First-principles data

We ran PET-OMAD-S+D3(BJ) (machine-learned potential) on AgLiCdSiSeS<sub>3</sub> (No. 1) and found that its VRH shear modulus G is 16.97 GPa, its VRH Young's modulus is 46.24 GPa, its maximum zone-centre vibrational frequency of the computational cell is 518.3 cm-1, its E<sub>mix</sub> (ref. AgLiCdSiS<sub>4</sub> and AgLiCdSiSe<sub>4</sub>, both I-4) is 0.901 meV atom⁻¹, its ν<sub>VRH</sub> is 0.362 and its longitudinal sound velocity v<sub>l</sub> (polycrystalline) is 4.270 km/s. When substitutional Pb on the Ga site (PbGa) in RhCoZnGa intermetallic (No. 216) (1 in 8) is calculated with DFT (r2SCAN), the energy of substitution is 2.17 eV. We ran WC on the (001) surface of HfGe (Fm-3m) (16.1 Å film) (remark: doubtful: it includes the strain energy of another functional's geometry) and found that its γ<sub>surf</sub> is 1.07 J/m^2. When hafnium titanium aluminum carbide (Hf<sub>2</sub>Ti<sub>3</sub>Al<sub>2</sub>C<sub>3</sub>) (No. 160) is calculated with SOGGA11, the density of electronic states g(E) within roughly 0.4 eV on either side of the Fermi level is 0.338 states/eV per atom. When the (1 1 0) surface of Pt<sub>5</sub>Pd intermetallic (No. 123) (7.8 Å film) is calculated with EAM (force field), the γ<sub>surf</sub> is 2.13 J/m^2. When a neutral S-site vacancy (VS) (site 1 of 2) in rubidium potassium scandium sulfide (RbKSc<sub>2</sub>S<sub>4</sub>) (No. 187) (32-atom cell) is calculated with PBE0, the calculated widest gap in the density of states around E<sub>F</sub> is 2.305 eV, the net magnetic moment of the simulation cell (spin only) is 0.000 μ_B and the maximum atom-resolved spin moment is 0.001 μ_B. When HfNbTaTiC<sub>4</sub> (No. 2) is calculated with HSE12+SOC, the density of electronic states g(E) within roughly 0.4 eV on either side of the Fermi level is 0.215 states/eV per atom. We ran HSE12s on KHI<sub>2</sub> (1 0 0) (No. 140) (7.9 Å film) (remark: doubtful: it includes the strain energy of another functional's geometry) and found that its γ<sub>surf</sub> is 0.02 J/m^2.